Simulation summary

- GeSbTe3 in R3m: r2SCAN with spin-orbit coupling mean spin splitting at the Fermi level in r2SCAN 43 meV
- Hf₆NiSb₂ in P6̄2m: r2SCAN with spin-orbit coupling mean spin splitting at the Fermi level in r2SCAN 28 meV
- SrAu3Ge in P4mm: r2SCAN with spin-orbit coupling mean spin splitting at the Fermi level in r2SCAN 177 meV
- BiHNbTe in R3m: r2SCAN with spin-orbit coupling mean spin splitting at the Fermi level in r2SCAN 153 meV
- TeZr in P6̄m2: r2SCAN with spin-orbit coupling mean spin splitting at the Fermi level in r2SCAN 27 meV
- SSeTa in R3m: r2SCAN with spin-orbit coupling mean spin splitting at the Fermi level in r2SCAN 205 meV
- GeMgPt in F4̄3m: r2SCAN with spin-orbit coupling mean spin splitting at the Fermi level in r2SCAN 227 meV
- AuBaSi in P6̄m2: r2SCAN with spin-orbit coupling mean spin splitting at the Fermi level in r2SCAN 121 meV